formula  system  functional  remark  result
amorphous HfO2 on amorphous SiO2  Si atom (bonded to 3 O at 1.54 to 1.56 Å; 2.2 Å from the defect's centre; 3.6 Å into the amorphous SiO2 from the interface) at an O vacancy (charge +2; 3.1 Å into the amorphous SiO2 from the interface) in a stack  PBEsol ΔSCF on HSE06 geometries  atoms' shifts narrowly missed their lab check; one small model of the interface; includes a wider rearrangement of the stack; a final state kept from drawing electrons into an empty level; the frozen core made Si's shifts 12% too large in test molecules; not converged with the cell's size  core-level Si 2p binding-energy shift (relative to the same atom without the defect) 1.76 eV; initial-state part of the Si 2p shift (relative to the same atom without the defect) 1.87 eV
the gas-phase dissociative electron attachment e⁻ + BuPO3H2 → CH2CH2P(O)(OH)2 + C2H5⁻  parent molecule: butylphosphonic acid  B2GP-PLYP-D3(BJ)//ωB97X-D3(BJ)  not checked against measurements  thermochemical threshold energy at 0 K 3.98 eV
carbon–arsenic neutral-atom pair in isolation  lowest electronic state found, relative to the separate atoms  scalar-relativistic ωB97M-V  not checked against measurements  interaction energy (0.125 Å apart) 9441.5 eV; interaction energy (0.15 Å apart) 6804.1 eV; interaction energy (0.2 Å apart) 3869.6 eV; interaction energy (0.25 Å apart) 2431.4 eV; interaction energy (0.3 Å apart) 1650.5 eV; interaction energy (0.35 Å apart) 1161.4 eV
HfO$_{2}$($\bar{1}$11) (monoclinic, chlorinated surface, 9.2 Cl/nm²)  ligand transfer Cl* + CH3COOH → CH3COO* + HCl, which hands CH3COO to a top Hf atom (originally bonded to 4 O and 3 Cl), 1.31 nm² cell  rev-vdW-DF2//r2SCAN+rVV10  not checked against measurements; a far lower form of the product probably exists; includes the strain of a crowded layer  reaction energy (from the separated reactants to the adsorbed products, before desorption) -0.19 eV
amorphous In$_{2}$O$_{3}$  O atom (bonded to 4 In; 3.19 Å from the defect) at an O vacancy (charge 0; the missing O was bonded to 4 In; nearest metals In at 1.8 Å, In at 2.2 Å, In at 2.9 Å, In at 3.0 Å and In at 3.1 Å)  r2SCAN meta-GGA  such values missed their lab check; a learned potential made the glass; it may ionize in a larger cell; includes a lasting rearrangement of the glass; the sign means little, as η is near 1  quadrupole coupling C_Q of ¹⁷O -1.83 MHz; field-gradient asymmetry η 0.97
SiHCl$_{3}$_ad → SiHCl$_{2}$_ad + Cl_ad on PtSi (011) (Si-terminated, axes b < a < c)  -  RPBE//rev-vdW-DF2  not checked against measurements  reaction energy (each species adsorbed separately) -1.29 eV
dangling bond on a Ga atom back-bonded to two As and one O, near the interface between Al$_{2}$O$_{3}$ and GaAs(001) terminated by Ga  0.8 Å into the GaAs from interface 1, the upper cation-terminated (001) face of GaAs against Al2O3, total charge +1, reaction: Ga-H + H on an anion → bare Ga + H2  HISS  one path at one site in one model; not checked against measurements  forward barrier 0.86 eV; reverse barrier 0.02 eV; reaction energy (final less initial state) 0.83 eV
Si$_{2}$H$_{6}$* + Cl* → SiH$_{3}$SiH$_{2}$* + HCl* on Si-terminated CoSi$_{2}$(111)  -  r2SCAN+rVV10//rev-vdW-DF2  not checked against measurements; an adsorbed state has a lower form, perhaps behind a barrier; a bond is so stretched that an adsorbate may be little more than its pieces  reaction energy (each species adsorbed separately) -0.63 eV
the 180° domain wall on (11-20) in wurtzite Al0.750Gd0.250N  the armchair inversion boundary, one random arrangement of 240 sites  r2SCAN+rVV10  not checked against measurements  wall energy 242 mJ/m²; mean barrier for the wall to move one step, held flat 182 mJ/m²
amorphous In-Ga-Zn oxide (In:Ga:Zn = 4:2:3)  O atom (bonded to 2 In and 1 Zn; 3.06 Å from the defect) at an O vacancy holding two H (charge +2; as one H on metal and a hydroxyl; the missing O was bonded to 4 In; nearest metals In at 2.1 Å, In at 2.3 Å, In at 2.6 Å, In at 2.6 Å and In at 3.3 Å)  HSE06 on r2SCAN geometries  such values missed their lab check; a learned potential made the glass  quadrupole coupling C_Q of ¹⁷O 4.22 MHz
sublimation 1/2 Ga2(C7H13N2)2(Me)4(s) → GaC9H19N2(g) (C7H13N2 has SMILES CC(C)[N-]C1=NCCC1)  molecular crystal, space group P21/c, 2 formula units per primitive cell, hypothetical packing copied from the Al analogue  rev-vdW-DF2  this method missed its lab check on differences between like compounds; this functional's sublimation energies depend on the pseudopotentials  static sublimation energy (no vibrations) 118.0 kJ/mol; sublimation enthalpy at 298 K 111.1 kJ/mol
gas-phase reaction Li(dmap) → Li + dmap  dmap: 1-dimethylamino-2-propoxo  PBE0-D3(BJ)  not checked against measurements  bond dissociation enthalpy at 298 K 384.9 kJ/mol; reaction entropy at 298 K and 1 bar 136 J/(mol K)